Simulation summary

Compound & Symmetry & Case & Method & Remark & Result \\
\hline
noncrystalline SiO2 surface with 4.1 OH per 100 Å² & - & etch step (*O)3SiF + NH3(g) → (*O)2SiF(NH2) + *OH (NH3 breaking the Si-O back bond), at the Si atom initially bonded to one F (1.58 Å) and three O (1.60, 1.61, 1.63 Å), 1.61 Å bond cleaved, 1.45 nm² surface cell & transition-state theory on r2SCAN+rVV10 & this method missed its lab check on barriers; a higher saddle may lie on the way; one patch of a glass that a learned potential made; one site of one small amorphous model; the reference surface relaxed to a lower form; the surface is metastable, as it has a lower form & log10 of the rate of crossing the barrier in s⁻¹ (from the gas at 1 Torr, per free site, 250 °C) -3.0; log10 of the rate of crossing the barrier in s⁻¹ (from the gas at 1 Torr, per free site, 600 °C) -1.1; log10 of the rate constant of crossing the barrier in s⁻¹ (from the adsorbed state, 25 °C) -6.6; log10 of the rate constant of crossing the barrier in s⁻¹ (from the adsorbed state, 250 °C) 1.3; log10 of the rate constant of crossing the barrier in s⁻¹ (from the adsorbed state, 600 °C) 5.4 \\
NH2/NH-terminated amorphous Si3N4 (4.3 NH2/nm², 4.3 NH/nm²) & - & CF3COOH adsorbed, 1.16 nm² periodic slab model & transition-state theory on HSE06-D3(BJ)//r2SCAN+rVV10 & not checked against measurements; one patch of a glass that a learned potential made; the slab has a lower form & Arrhenius activation energy of molecular desorption (250 °C) 0.85 eV; log10 of the rate constant of molecular desorption in s⁻¹ (150 °C) 7.2; log10 of the rate constant of molecular desorption in s⁻¹ (250 °C) 9.2; log10 of the rate constant of molecular desorption in s⁻¹ (350 °C) 10.5; log10 of the rate constant of molecular desorption in s⁻¹ (450 °C) 11.4 \\
amorphous In-Ga-Zn oxide (In:Ga:Zn = 2:1:1) & - & Zn atom (bonded to 4 O at 1.91 to 2.21 Å), defect-free, quenched sample 5 & r2SCAN with semicore states & such values missed their lab check; a learned potential made the glass & quadrupole coupling C_Q of ⁶⁷Zn 30.8 MHz \\
the reaction CH3C(CH2)NCCH3* → CH3CNC(CH2)CH2* + H* on Al-terminated θ-CuAl2(001) & - & - & harmonic transition-state theory on rev-vdW-DF2 & this method missed its lab check on barriers & log10 of the forward rate constant in s⁻¹ (200 °C) 1.8; log10 of the forward rate constant in s⁻¹ (300 °C) 3.7; log10 of the forward rate constant in s⁻¹ (400 °C) 5.2; log10 of the backward rate constant in s⁻¹ (300 °C, per site at unit coverages) 4.7 \\
gas-phase dissociation Zn(OH)(acac) → Zn(acac) + OH & - & acac: acetylacetonato & PBE0-D3(BJ)//ωB97X-D3(BJ) & not checked against measurements & bond dissociation energy at 0 K 4.06 eV \\
F at an interstitial site in amorphous InGaZnO4 formed by cooling at 3 K/ps & - & q = -1, Zn–F–Zn bridging fluoride, bond lengths 1.97 and 2.06 Å & r²SCAN & a learned potential made the glass & highest harmonic wavenumber of the defect's atoms, with the host held 353 cm-1; Bader charge of that F -0.80 e \\
m-HfO2 & - & interstitial boron (B_i) & G0W0 from r2SCAN + r2SCAN relaxation energies & a lower state may be missing; the host's gap may be too narrow; not converged with the cell's size; not checked against measurements & transition level above valence band (+1/-1) 5.05 eV \\
ring-C5 adsorbed on Ru(10-15) & - & ring-C5: a ring of bare carbon atoms & rev-vdW-DF2 & - & shortest bond from adsorbate C to surface Ru 1.90 Å; longest C-C bond length within the adsorbate 1.50 Å \\
surface decomposition of SiBr2Cl* to SiBr2* + Cl* on the Si termination of NbSi2(10-12) & - & - & harmonic transition-state theory on rev-vdW-DF2 & this method missed its lab check on barriers & log10 of the forward rate constant in s⁻¹ (200 °C) 10.3; log10 of the forward rate constant in s⁻¹ (300 °C) 10.7; log10 of the forward rate constant in s⁻¹ (400 °C) 10.9; log10 of the backward rate constant in s⁻¹ (300 °C, per site at unit coverages) 7.9 \\
N-substituted o-HfO2 (Pca2₁, polar) with N on 3.12% of anion sites and compensating vacancies on 1.56% of O sites & - & fully relaxed Hf32O61N2 supercell, single-domain, x_1 along the long axis and x_3 along P, with P referenced to fluorite & r2SCAN+rVV10 & not checked against measurements & elastic constant C11 412 GPa; elastic constant C22 413 GPa; elastic constant C33 417 GPa; elastic constant C23 138 GPa; elastic constant C13 123 GPa; elastic constant C12 160 GPa \\
cubic TiN & No. 225 & interstitial hydrogen (H_i), another low-energy configuration, H with 1 neighboring N, 1.00 Å from the closest N site of the perfect crystal & r²SCAN & rough, from a coarse k-mesh & relaxation volume 4.5 Å³ \\
aqueous hydrolysis of the silicon–nitrogen bond by H2O in silicon nitride modeled as the Si(OH)3-NH2 cluster & - & model with 6 extra explicit waters, reacting associatively in pure water & ωB97M-V/SMD//B3LYP-D4 & this method missed its lab check & Gibbs energy of the product complex relative to the separated reactants (25 °C) -34.8 kJ/mol \\
hydrogen-terminated Si(001)-2×1 surface, in-plane strain +3.0% (positive = tensile) & - & reaction SiCl2(g) + H* → SiHCl2* (insertion in a surface bond) at a surface Si atom, 2.51 nm² simulation cell & transition-state theory on r2SCAN+rVV10 & not checked against measurements & log10 of the rate constant of crossing the barrier in s⁻¹ (from the adsorbed state, 800 °C) 9.5; log10 of the rate constant of crossing the barrier in s⁻¹ (from the adsorbed state, 1000 °C) 9.9 \\
cubic Ta & No. 229 & diffusion of tantalum-site molybdenum via tantalum vacancies, path: the lowest for long-range travel & GGA-PBEsol & this method missed its lab check & lowest principal value of the saddle's elastic dipole less the ground state's orientation average (positive if it expands the crystal) -0.4 eV; middle principal value of the saddle's elastic dipole less the ground state's orientation average (positive if it expands the crystal) 2.0 eV; highest principal value of the saddle's elastic dipole less the ground state's orientation average (positive if it expands the crystal) 2.0 eV \\
4H-SiC & - & hydrogen–titanium complex (H_i–Ti_Si), 4H polytype, charge +1, Cs symmetry, local vibrational mode: the highest of 2, mainly a stretch of C-H & r²SCAN & - & share of the mode's kinetic energy (on the defect's H) 0.94; share of the mode's kinetic energy (on a C 1.08 Å from the defect's H) 0.06; angle of the motion from the c axis (for the defect's H) 9 degrees \\
B–Br bond cleavage in adsorbed BBr on Mo(110), leaving B* and Br* & - & - & harmonic transition-state theory on optB88-vdW//rev-vdW-DF2 & the same calculation in rev-vdW-DF2 missed its lab check on barriers & log10 of the forward rate constant in s⁻¹ (200 °C) 11.1; log10 of the forward rate constant in s⁻¹ (300 °C) 11.3; log10 of the forward rate constant in s⁻¹ (400 °C) 11.4; log10 of the backward rate constant in s⁻¹ (300 °C, per site at unit coverages) 4.1 \\
amorphous multicomponent oxide with In, Ga and Zn cations in a mole ratio of 5:1:6 & - & O atom (bonded to 1 Ga and 3 Zn; 2.72 Å from the defect) at an O vacancy holding two H (charge 0; as two H on metals; the missing O was bonded to 2 In and 1 Ga; nearest metals Ga at 1.8 Å, In at 2.1 Å, Zn at 3.0 Å, In at 3.2 Å and Zn at 3.4 Å) & r²SCAN & such values missed their lab check; a learned potential made the glass; includes a lasting rearrangement of the glass & quadrupole coupling C_Q of ¹⁷O 4.08 MHz; field-gradient asymmetry η 0.54 \\
wurtzite AlN & No. 186 & vacancy–germanium complex (VN–GeAl), charge 0, atom: Ge with 3 N at 1.97 Å, part of the defect & r²SCAN & the vacancy's electrons may be shared out unevenly & Bader charge of Ge (ground state) 0.91 e \\
dissociation of aqueous [Si(H3SiO4)2(OH)2] into H⁺ and [Si(H2SiO4)(H3SiO4)(OH)2]⁻ & - & ligand, in any protonation state: silicate & LC-ωPBE-D3(BJ)/SMD//B3LYP-D4 with no outer waters and a literature proton hydration energy & the same calculation in ωB97M-V/SMD missed its lab check; the method's mean absolute error on like measurements is 4.1 log units & pKa at 25 °C 8.8 \\
gas-phase reaction Te(OtBu)2 → Te(OH)(OtBu) + Me2C=CH2 & - & - & CCSD(T)//PBE0-D3(BJ) & not checked against measurements & activation enthalpy at 298 K (one step) 225.9 kJ/mol \\
diamond (C) & - & substitutional copper (CuC), charge +1, spin 1, about C3v symmetry, nucleus: C with 4 C at 1.52 to 1.55 Å, 3.92 Å from the atom with the most spin, mean of 6 alike & r2SCAN on HSE06 geometries & in a test radical the isotropic part was over 25% off the all-electron value & isotropic ¹³C hyperfine coupling a 14.1 MHz; axial ¹³C hyperfine coupling b (A∥ = a + 2b) 2.55 MHz \\
Si2/Al3Sc(111) with mixed Al/Sc termination & - & - & RPBE//rev-vdW-DF2 & the same calculation in rev-vdW-DF2 missed its lab check & formation energy (against SiH4(g) and H2(g)) 0.29 eV \\
free-standing (001) slab of polar orthorhombic (Pca21) ZrO2 with 6 cation layers & - & 1 Ti_Zr per 1×2 surface cell (53 Å²) in cation layer 1 from the P+ surface, 2 × (OH⁻ on P+, H⁺ on P−) adsorbed per cell, polar axis ∥ [001] & r2SCAN+rVV10 & not checked against measurements & mean effective coordination number of Ti 4.2; mean bond length of Ti 1.868 Å; mean Bader charge of Ti 2.25 e; mean change in the bond vectors far from the dopants 0.00 Å \\
gas-phase dissociative ionization e⁻ + SnMe3(SiMe3) → SnMe3 + SiMe3⁺ + 2 e⁻ & - & - & B2GP-PLYP-D3(BJ)//ωB97X-D3(BJ) & not checked against measurements & thermochemical threshold energy at 0 K 9.14 eV \\
the reaction 7 Al(CH3CH(CH2)CH3)3(g) + Ti(N(CH3)2)4(g) → Al3Ti(s) + 4 Al(CH3CH(CH2)CH3)2(N(CH3)2)(g) + 13/2 CH3CH(CH3)CH3(g) + 13/2 CH3C(CH2)CH3(g) & - & - & rev-vdW-DF2 & this method missed its lab check, putting depositions too far uphill & electronic reaction energy -1.42 eV; reaction free energy with each gas at 1 bar (200 °C) -7.93 eV; reaction free energy with each gas at 1 bar (300 °C) -9.23 eV; reaction free energy with each gas at 1 bar (400 °C) -10.50 eV \\
clean W(110) & - & reaction HfCl4 → HfCl3* + Cl* at a full inhibitor layer of iodoethane (bound by EtI → C2H4* + I* + ½ H2; 2.7 per nm²), 1.48 nm² periodic slab model & rev-vdW-DF2//r2SCAN+rVV10 & not checked against measurements; the inhibitors move aside, over an unknown barrier & reaction energy (from the separated reactants to the adsorbed products) -0.09 eV \\
non-crystalline Al2O3 with 7.2 surface OH groups per square nanometer & - & reaction O-H* + WF6 → O-WF5* + HF, 1.11 nm² periodic slab model & HSE06-D3(BJ)//r2SCAN+rVV10 & r2SCAN+rVV10 missed its lab check on barriers; a higher saddle may lie on the way; includes a surface proton's move; one patch of a glass that a learned potential made; other bonds change too; the slab has a lower form & activation barrier (from the adsorbed state) 1.16 eV \\
the gas-phase reaction Ni(C2Me2)(CO)3 → Ni(C2Me2)(CO)2 + CO & - & C2Me2: 2-butyne & a collision-limit estimate on ωB97M-V//PBE0-D3(BJ) & not checked against measurements; at the collision or kT/h limit & log10 of an upper bound on the high-pressure rate constant in s⁻¹ (200 °C) 13.0; log10 of an upper bound on the high-pressure rate constant in s⁻¹ (300 °C) 13.1; log10 of an upper bound on the high-pressure rate constant in s⁻¹ (400 °C) 13.1 \\
GaN (P63mc) with Si on 2.78% of the Ga sites (1.2×10²¹ cm⁻³) & - & periodic array of neutral dopants, at the undoped r2SCAN lattice, no spin-orbit coupling & TASK on r2SCAN geometries & not checked against measurements & dopant scattering potential for electrons (rms matrix element times cell volume, between states 0.61 Å⁻¹ apart and 1.21 eV from the band edge) 24 eV Å³ \\
Al(111) slab, initially bare, with Cl surface coverage of 7.3 atoms per square nanometre & - & in-plane supercell area: 0.83 nm2 & r2SCAN+rVV10 & a rebuilt layer, which a real surface needn't reach & number of broken back bonds in the cell 9 \\
gaseous Zn(SiCl3)Cl & - & name: chloro(trichlorosilyl)zinc & ωB97M-V without VV10//ωB97X-D3(BJ) & - & dipole moment 0.63 D \\
gaseous WF(OH)5 & - & - & PBE0-D3(BJ) & - & dipole moment 1.51 D; HOMO energy -9.09 eV; calculated HOMO-LUMO gap 6.47 eV; zero-point energy 189.5 kJ/mol; standard entropy at 298 K 408 J/(mol K); harmonic wavenumber of the strongest infrared band 653 cm-1 \\